Crystal & Case & Method & Remark & (0/-1) charge transition level above the VBM of amorphous InGaZnO$_{4}$ [eV] \\
\hline
Ga vacancy with 2 added H near the amorphous Al$_{2}$O$_{3}$/amorphous InGaZnO$_{4}$ interface & 2.2 Å into the a-InGaZnO$_{4}$ from interface 1 & DFT-r2SCAN & one site in one model; a metastable level in HSE06; the glass itself may hold the carrier; the passivant doesn't stay bonded at the defect; includes a wider rearrangement of the stack; an unsure charge correction; the same calculation in HSE06 missed its lab check & 0.32 \\